DFT results

Task: estimate the optB88-vdW//rev-vdW-DF2 result for the H2O2* → OOH* + H* reaction on toluene-precovered (1.1 toluene/nm²) Mo(110) (1.75 nm² surface supercell) (remark: the same calculation in rev-vdW-DF2 missed its lab check on clean surfaces' barriers; only an estimate, as no saddle converged; a reactant or product has no intact minimum).
Answer: transition-state level on the energy profile, with the gas-phase reactant as zero -0.83 eV

Task: estimate the r2SCAN+rVV10//rev-vdW-DF2 result for the reaction Ru(chd)(CO)3* → Ru(chd)(CO)2* + CO* on Ru(10-15) precovered with 1.2 chd per nm² (1.69 nm² cell, chd: 1,3-cyclohexadiene) (remark: the same calculation in rev-vdW-DF2 missed its lab check on clean surfaces' barriers).
Answer: transition-state level on the energy profile, with the gas-phase reactant as zero -4.46 eV and ETS(covered) − ETS(clean), both relative to the gas phase 0.22 eV